Simulation summary

r²SCAN predicts that a Zn atom (bonded to 4 O; 3.31 Å from the defect) at interstitial H (charge +1; as a hydroxyl; nearest metals Zn at 2.5 Å, Zn at 2.5 Å, In at 2.7 Å, Ga at 3.0 Å and Ga at 3.0 Å) in InGaZnO4 quenched into the amorphous state at 270 K ps⁻¹ (remark: such values missed their lab check; a learned potential made the glass) has a C_Q (e²qQ/h) of ⁶⁷Zn of -16.8 MHz and an asymmetry η_Q of the quadrupole coupling tensor of 0.88.